Simulation summary

formula, symmetry, method, calculated direct band gap [eV]
IrPS, P213, PBE0-1/3, 4.731